At the r2SCAN+U level, Cs3NiO2(O2)2 (space group C2/c) (remark: the magnetic order is undecided) shows a largest atomic moment of 0.77 μB and a magnetisation of 0.15 T. According to r2SCAN meta-GGA, tetragonal BiBaCsO4 (space group I4mm) has a density of 6.94 g/cm³, an energy above competing phases of 10 meV/atom and a cohesive energy of 4.12 eV/atom. At the r2SCAN meta-GGA level, Heusler InAu2Ce shows a shear modulus of 17 GPa and a Young's modulus of 48 GPa. At the r2SCAN+D3 level, Ca(OH)2·H2O (space group Pmc21) shows a net magnetic moment of 0.00 μB/atom.